DFT results

According to DFT (PBEsol), Au2AgCu2Zn2 (C2/m) has a formation energy from the elements of -0.10 eV/atom.

At the vdW-DF-cx level, Ca3RuFe2O9 (P4/mmm) (remark: doubtful: it includes the strain energy of another functional's geometry) shows a formation energy from the elements of -2.27 eV/atom.

At the HSE06+D3(BJ) level, Zr2S3Se (Pm, no. 6) (remark: doubtful: it includes the strain energy of another functional's geometry) shows a formation energy from the elements of -1.76 eV/atom.

At the HSE06 hybrid DFT level, SnGe3Pb6 (I-4m2, no. 119) (remark: doubtful: it includes the strain energy of another functional's geometry) shows a formation energy from the elements of 0.25 eV/atom.